Crystal; Symmetry; Theory; Least direct gap by G0W0 from r2SCAN [eV]; Excess of the least direct gap over the band gap by G0W0 from r2SCAN [eV]
cesium lithium tungstate; F-43m; G₀W₀@r2SCAN; 7.17; 0.00